Calculated properties

Formula & Symmetry & Method & Average volume per atom [Å3/atom] \\
\hline
MnGeO4 & Pmn21 & r2SCAN+U & 9.3 \\
CdSi5P5Cl2 & P3m1, no. 156 & r2SCAN+rVV10 & 21.3 \\